Calculations on Si: the Si(001) surface with 1 As, 1 P, 1 Si and 2 H added, structure f28d24 with PBEsol yield a ΔE vs. initial structure of -0.17 eV. Calculations on HfO2: monoclinic HfO2 with 1 Al and 1 H added, and 1 Hf and 2 O removed, structure 462991 with r2SCAN yield a ΔE vs. initial structure of -3.53 eV. With PBEsol, we obtain for SiO2: α-quartz with 1 B, 2 O and 1 H added, structure eedd89 a ΔE vs. initial structure of -13.10 eV.